gaseous TiCl3(NEt2), name: trichloro(diethylamido)titanium by ωB97X-D3(BJ) => largest ∠Cl–Ti–N 108 degrees
gaseous TiCl3(NCO)⁺, doublet, cation of: trichloro(isocyanato)titanium by ωB97X-D3(BJ) => largest ∠Cl–Ti–N 109 degrees